[GFN1-xTB (tight binding)] GeSi₆C (#156), +0.5% isotropic strain within the (0001) plane: energy relative to the unstrained cell = 0.577 meV/atom, mean in-plane stress, positive in tension = 0.957 GPa